Task: estimate the rev-vdW-DF2 result for an ordered monolayer of the alcohol C8H18O (R-OH → RO* + ½ H2, R = octyl) on clean Ru(0001) (1-molecule cell, 5.29 molecules/nm²) (remark: not checked against measurements).
Answer: reaction energy per molecule relative to the uncoated surface and gas-phase molecules (negative = favorable) -1.31 eV, energy change per unit area on reaction of the gas with the uncoated surface (negative if energy is released) -6.9 eV/nm² and substrate work function before coating 5.34 eV

Q: What does PBEsol on rescaled r2SCAN geometries give for a free-standing (100) slab, 1.04 nm thick, of AlRh (Pm-3m) (7 atomic layers, Al-terminated on both sides, T = 300 K, transport along [011]) (remark: not checked against measurements; the relaxation wasn't fully converged; functionals differ widely on its moments)?
A: The Sharvin conductance per width GSh/W at a Fermi-level offset of -0.2 eV is 6.26 G₀/nm, the Sharvin conductance per width GSh/W at a Fermi-level offset of -0.1 eV is 8.12 G₀/nm, the Sharvin conductance per width GSh/W at a Fermi-level offset of +0.1 eV is 12.8 G₀/nm and the Sharvin conductance per width GSh/W at a Fermi-level offset of +0.2 eV is 13.7 G₀/nm.

Q: What does transition-state theory on optB88-vdW//r2SCAN+rVV10 give for the reaction HfCp(NMe2)3 → Hf(C5H5)(NMe2)2* + NMe2* (HfCp(NMe2)3 = (cyclopentadienyl)tris(dimethylamido)hafnium) at a full inhibitor layer of 3-hexyne (bound by hexyne → C6H9* + ½ H2; 2.7 per nm²), less one molecule per cell, on clean Cu(111) (10 Pa gas pressure, 1.48 nm² cell) (remark: not checked against measurements; an unconfirmed saddle; the inhibitors move aside, over an unknown barrier; with estimated vibrations)?
A: The log10[k(250 °C)/s⁻¹] for the adsorbed precursor state reacting is -10.7.

Task: estimate the LAK on r2SCAN geometries result for an O atom (bonded to 2 In, 1 Ga and 1 Zn at 1.91 to 2.25 Å) in InGaZnO4 in the amorphous state (sample 2, generated by quenching, no defect introduced) (remark: such values missed their lab check; a learned potential made the glass).
Answer: oxygen-17 quadrupolar coupling C_Q -2.37 MHz

Q: What does ωB97M-V//r2SCAN+rVV10 give for the reaction Ga* + BCl3(g) → [1 B in Ga's place]* + GaCl3(g) at a top Ga atom (originally bonded to 3 O) on β-Ga2O3 (010), clean surface (1.37 nm^2 surface supercell) (remark: not checked against measurements; the surface is metastable, as it has a lower form)?
A: The energy of reaction for the conversion is -2.46 eV.

Q: What does PBEsol ΔSCF on r2SCAN+rVV10 geometries give for a Cl atom (in ClSi; bonded to Si, and to Hf of the surface) of reacted SiCl2 (split into ClSi (on Hf and O) and Cl (on Hf)) on (-111)-oriented monoclinic HfO2 after surface hydroxylation (2.3 × 10¹⁴ terminal and 2.3 × 10¹⁴ bridging OH groups/cm²) (θ = 0.76 nm⁻²) (remark: not checked against measurements; other products may be lower)?
A: The Cl 2p3/2 binding energy shift relative to Cl bonded to Si in gas-phase SiCl2 is -1.89 eV.

Task: estimate the transition-state theory on rev-vdW-DF2//r2SCAN+rVV10 result for tricarbonyl(1,3-cyclohexadiene)ruthenium adsorbed on AlN(0001), with NH2 on three in four of the top Al atoms and NH3 on the rest (1.00 nm² cell) (remark: not checked against measurements; the polar slab has an unscreened field).
Answer: decadic logarithm of the molecular desorption rate constant in s⁻¹ at 150 °C 12.9

Q: What does TASK on r2SCAN geometries give for N-substituted 3C-SiC (F-43m) at a doping level of 3.0×10²¹ atoms/cm³ (6.25% of C lattice positions) (periodic charge-neutral doping, pristine r2SCAN lattice constants, SOC not included) (remark: not checked against measurements)?
A: The Fermi level relative to the conduction band minimum of the undoped host at the same electron concentration with a jellium background is 1.040 eV.

Task: estimate the r2SCAN-D4//ωB97X-D3(BJ) result for the gas-phase dissociative ionization e⁻ + AlMe2(Me-amd) → AlMe2⁺ + Me-amd + 2 e⁻ (Me-amd: N,N'-dimethylacetamidinato) (remark: not checked against measurements).
Answer: thermochemical threshold at 0 K 11.14 eV

Q: What does r2SCAN ΔSCF on r2SCAN+rVV10 geometries give for an In atom (in C5H14InO; bonded to 2 C and O, and to O of the surface) of reacted InMe2(OiPr) (turned into C5H14InO (with H from the slab, on O)) on hydroxylated α-cristobalite SiO2(101) (single silanols, 4.9 OH/nm²) (θ = 0.61 nm⁻²) (remark: not checked against measurements; other products may be lower)?
A: The core-level In 3d5/2 binding-energy shift (relative to In bonded to O and 2 C in gaseous InMe2(OiPr)) is -0.26 eV, the initial-state part of the In 3d5/2 shift (relative to In bonded to O and 2 C in gaseous InMe2(OiPr)) is 0.33 eV and the final-state (screening) part of the In 3d5/2 shift (relative to In bonded to O and 2 C in gaseous InMe2(OiPr)) is -0.59 eV.

Q: What does harmonic transition-state theory on RPBE//rev-vdW-DF2 give for *Ni(PF3)4 → *Ni(PF3)3 + *PF3 on NiSi(111) (Ni/Si-terminated, Si precoverage 13.0 nm⁻²) (cell cross-section 1.54 nm^2) (remark: the surface itself rearranges; the search may have missed a lower arrangement of the layer; the reactant is unbound in this method, so this means little)?
A: The log10 of the forward rate constant in s⁻¹ at 200 °C is 1.1, the log10 of the forward rate constant in s⁻¹ at 300 °C is 3.1 and the log10 of the forward rate constant in s⁻¹ at 400 °C is 4.6.

Q: What does HSE06 + Boltzmann transport with a constant mean free path give for HfNi2Si2 (I4/mmm) (structure optimized with r2SCAN) (remark: not checked against measurements)?
A: The transverse ordinary magnetoresistance Δρ/ρ0 (three-axis mean, B × mean free path = 100 T·nm) is 0.70 %, the transverse ordinary magnetoresistance Δρ/ρ0 (three-axis mean, B × mean free path = 1000 T·nm) is 23 %, the longitudinal Lorentz-force magnetoresistance Δρ/ρ0 (three-axis mean, B × mean free path = 100 T nm) is 0.31 % and the longitudinal Lorentz-force magnetoresistance Δρ/ρ0 (three-axis mean, B × mean free path = 1000 T nm) is 15 %.

Q: What does r2SCAN-D4//ωB97X-D3(BJ) give for the gas-phase dissociative ionization e⁻ + AcOnBu → CH3CH2CH2CHOC(O)CH3⁺ + H + 2 e⁻ (parent molecule: butyl acetate)?
A: The thermochemical threshold at 0 K is 10.47 eV.

Task: estimate the DFT-r2SCAN result for Si (Fd-3m) (in shear on (111) along [-1-12], other stresses relaxed).
Answer: G (small strain) 61 GPa

Q: What does transition-state theory on r2SCAN+rVV10 give for one CH4 molecule in BPSG with an atomic ratio B:P:Si = 3:2:14 (modeled as Si28B6P4O75) (remark: not checked against measurements; the glass is a bond-switching model; uncertain by an order of magnitude or more; a real film may be far more permeable; in some cells counted from a lower form of the glass, or the gas only turns or shifts at the saddle)?
A: The log10 of the permeability coefficient in mol/(m·s·Pa) at infinite dilution and 25 °C, median over 5 simulation cells is -38.5, the log10 of the permeability coefficient in mol/(m·s·Pa) at infinite dilution and 200 °C, median over 5 simulation cells is -29.8, the log10 of the permeability coefficient in mol/(m·s·Pa) at infinite dilution and 400 °C, median over 5 simulation cells is -25.3 and the log10 of the permeability coefficient in mol/(m·s·Pa) at infinite dilution and 900 °C, median over 5 simulation cells is -20.7.

Task: estimate the PBEsol ΔSCF on r2SCAN+rVV10 geometries result for a C atom (bonded to H, 2 C and Mg; one of 4 alike) of intact adsorbed MgCp2 on bare RuAl (110) substrate (θ = 1.00 nm⁻²) (remark: its lab check passed, but had no case like this; partly dissociated, with a bond stretched by over 18%; at best metastable, as a reacted form is lower).
Answer: C 1s binding energy (referenced to the Fermi level, calibrated to one measured line) 284.16 eV

Q: What does r2SCAN+rVV10 give for the reaction [C6H5S]* + Mo(CO)6 → [C6H5S]Mo(CO)5* + CO at a full inhibitor layer of benzenethiol (bound by PhSH + OH* → C6H5S* + H2O; 2.7 per nm²), less one molecule per cell, on amorphous Al2O3 with 7.2 OH/nm² (simulation cell cross-section 1.11 nm²) (remark: one patch of a glass that a learned potential made; the slab has a lower form)?
A: The partial charge of the reacting S atom at the transition state from Bader analysis is -0.58 e, the partial charge of the reacting Mo atom at the transition state from Bader analysis is 1.46 e and the partial charge of the reacting C atom at the transition state from Bader analysis is 1.14 e.

Q: What does r2SCAN+rVV10 give for an inhibitor layer of butanethiol (bound by BuSH → C4H9S* + ½ H2) on (2×1) oxygen-covered Mo(110) surface (½ ML in threefold sites) (1.82 nm² surface unit cell, packing density 0.6 molecules/nm²)?
A: The work function Φ is 4.67 eV.

Q: What does LAK + Boltzmann transport with a constant mean free path give for Ge2Os (C2/m) (crystal structure from r²SCAN, cell edges b, c, a in order of increasing length) (remark: the same calculation in r2SCAN missed its lab check; its Fermi surface is small, so slight doping could change this greatly; it has a gap, or nearly one, in some functional, so may be no metal; a component's sign depends on the scattering that is assumed; so anisotropic that a polycrystal's value can lie far from the mean)?
A: The directional mean of the ordinary Hall coefficient for ωcτ ≪ 1 at 295 K (RH < 0 for electrons) is -29.0 ×10⁻¹⁰ m³/C.

Task: estimate the DFT-PBEsol result for perovskite-structured NaTaO3 ((001) epilayer, -1% equibiaxial strain, Pnma, pseudocubic axes chosen so that a ≤ b) (remark: the same calculation in r2SCAN+rVV10 missed its lab check; r2SCAN+rVV10 missed a lab check of how strain shifts anatase's soft mode; the soft mode is very sensitive to the pseudopotentials).
Answer: soft-mode frequency along the a axis 94 cm-1, soft-mode frequency along the b axis 94 cm-1, soft-mode frequency along the c axis 62 cm-1, fractional soft-mode contribution to ε_ion along a 0.38, soft-mode fraction of the ionic dielectric tensor component ε_ion,bb 0.38 and soft-mode fraction of the ionic dielectric constant along c 0.37

Task: estimate the HSE06 on r2SCAN geometries (VASP) result for Ti on Si's site at the stacking fault (4,1) on (0001) in SiC (P63mc) (4H polytype, Zhdanov numbers counted towards the Si face, charge 0, relative to its cubic site in the bulk) (remark: not checked against measurements).
Answer: E_seg (cubic stacking, 0.3 Å from the fault midplane toward the cation face) 0.085 eV, site energy E_site in cubic (ABC) stacking at a distance of 2.2 Å from the central plane of the fault in the anion-face direction 0.094 eV and site energy E_site in cubic (ABC) stacking at a distance of 4.7 Å from the central plane of the fault in the anion-face direction 0.006 eV

Task: estimate the DFT-HSE06 result for the hydrogen-oxygen pair (H_{i}–O_{i}) in zinc-blende Si0.5Ge0.5 (an ordered alloy, charge 0, spin 1/2, about Cs symmetry, nucleus: O with 1 Si at 1.63 Å and 1 Ge at 1.85 Å, part of the defect, 2.6 Å from the atom with the most spin) (remark: this charge is never the stable one).
Answer: ¹⁷O principal hyperfine coupling constant (smallest in magnitude) -80.2 MHz, intermediate-magnitude principal value of the ¹⁷O hyperfine tensor -80.5 MHz, ¹⁷O HFC principal value Aii (greatest in magnitude) -91.0 MHz and core-polarisation term of the isotropic ¹⁷O HFCC 1.14 MHz

Task: estimate the unimolecular rate theory on CCSD(T)//PBE0-D3(BJ) result for gaseous Cu(Me-amd) (10 Pa in 100 Pa of N2, Me-amd: N,N'-dimethylacetamidinate) (remark: the same calculation in ωB97M-V missed its lab check on main-group rates; the vapour is mostly oligomers, which may decompose faster; faster routes may be missing).
Answer: lg(k_upper / s⁻¹) at 100 °C, one-step unimolecular decomposition via monomers, sum over channels -29.4, lg(k_upper / s⁻¹) at 200 °C, one-step unimolecular decomposition via monomers, sum over channels -17.9, lg(k_upper / s⁻¹) at 300 °C, one-step unimolecular decomposition via monomers, sum over channels -10.4, lg(k_upper / s⁻¹) at 400 °C, one-step unimolecular decomposition via monomers, sum over channels -5.4 and temperature at which an upper bound on the total one-step unimolecular decomposition rate by way of monomers reaches 0.01 s⁻¹ 505 °C

Q: What does LAK on r2SCAN geometries give for an O atom (bonded to 2 In, 1 Ga and 1 Zn; 2.93 Å from the defect) at an O vacancy (charge 0; the missing O was bonded to 1 In, 1 Ga and 2 Zn; nearest metals In at 1.4 Å, Zn at 1.8 Å, Zn at 2.6 Å, Ga at 3.0 Å and Ga at 3.6 Å) in amorphous multicomponent oxide with In, Ga and Zn cations in a mole ratio of 3:1:2 (remark: such values missed their lab check; a learned potential made the glass)?
A: The oxygen-17 quadrupolar coupling C_Q is 3.14 MHz.